First-principles data

Task: estimate the DFT (r2SCAN) result for NaSc₂HfTaN₅ (space group Cm).
Answer: density ρ 7.95 g/cm3, E<sub>compound</sub> − E<sub>competing</sub> phases 40 meV per atom, cohesive energy (E<sub>coh</sub>) 6.46 eV per atom and total DOS at the Fermi energy 0.16 per eV per atom

Experiment gives LiNiVO4 (spinel, Fd-3m) a density of 4.328 g/cm³ (X-ray density).
Q: What does r2SCAN+U give for lithium nickel vanadium oxide (LiNiVO<sub>4</sub>) (space group No. 62)?
A: The density ρ is 4.07 g/cm3 and the E<sub>compound</sub> − E<sub>competing</sub> phases is 36 meV per atom.

Measurements on MgC2 (P42/mnm) find a density of 2.1 g/cm³ (tetragonal).
Q: What does DFT (r2SCAN) give for magnesium carbide (MgC<sub>2</sub>) (space group No. 136)?
A: The density ρ is 2.10 g/cm3, the E<sub>compound</sub> − E<sub>competing</sub> phases is 310 meV per atom and the cohesive energy (E<sub>coh</sub>) is 5.34 eV per atom.

Task: estimate the DFT (r2SCAN) result for AlSiCN (space group P3m1).
Answer: density ρ 3.24 g/cm3 and cohesive energy (E<sub>coh</sub>) 6.10 eV per atom